Computed values

r2SCAN predicts that Pb2O3 (space group P21/c) has an average Bader volume of Pb of 18.1 Å^3 and an average Bader volume of O of 14.0 Å^3.